Simulation summary

Cl on O's site in amorphous In-Zn oxide (In:Zn = 1:3) (charge +1, as a chloride ion, with Cl bonded to Zn at 2.35 Å, Zn at 2.44 Å, Zn at 2.54 Å, In at 2.81 Å) was studied in DFT-r2SCAN (remark: a learned potential made the glass), where its highest defect-mode frequency in the harmonic, fixed-host approximation equals 254 cm⁻¹ and its Bader effective charge of that Cl equals -0.66 e.

Within harmonic transition-state theory on optB88-vdW//rev-vdW-DF2, the reaction RuO(PhEt)* → Ru(PhEt)* + O* on Ru(10-11) (PhEt: ethylbenzene) (remark: the same calculation in rev-vdW-DF2 missed its lab check on barriers; an adsorbate's ring lies on the surface, and has nearly left its metal) is found to have a decadic logarithm of the forward rate coefficient in s⁻¹ at 200 °C of 10.7, a decadic logarithm of the forward rate coefficient in s⁻¹ at 300 °C of 11.2 and a decadic logarithm of the forward rate coefficient in s⁻¹ at 400 °C of 11.5.

Within DFT-HSE06, tantalum-site vanadium in ferroelectric LiTaO3 (space group R3c, #161) (remark: a charge may not be stable; a further charge may be stable; this method missed its lab check) is found to have a q_min (lowest stable charge state) of -3 e.

perovskite BaZrO3 with 1 Ba replaced by Zn in a supercell of 8 formula units (stress-free, space group P1, pseudocubic axes a ≤ b ≤ c) was studied in PBEsol on r2SCAN+rVV10 geometries (remark: not checked against measurements), where its mean Born effective charge Z*_aa of Zr equals 6.11 e, its average Born effective charge of Zr along the b axis equals 5.87 e, its avg. Zr Born effective charge (BEC, cc component) equals 5.96 e, its mean Born effective charge Z*_aa of O equals -2.92 e, its average Born effective charge of O along the b axis equals -2.84 e and its avg. O Born effective charge (BEC, cc component) equals -2.87 e.